Calculated properties

nitrided SiO2 on 4H-SiC(11-20), interstitial H (charge +1; 0.1 Å into the amorphous SiO2 from the interface; nearest its centre are H at 0.0 Å, N at 1.0 Å and Si at 2.3 Å) in a stack by PBEsol on HSE06 geometries (remark: atoms' shifts narrowly missed their lab check; one small model of the interface) => initial-state C 1s binding-energy shift caused by the defect (mean over 2 atoms 3.2 Å from the defect's centre) 0.55 eV, initial-state Si 2p binding-energy shift caused by the defect (mean over 2 atoms 3.5 Å from the defect's centre) 0.42 eV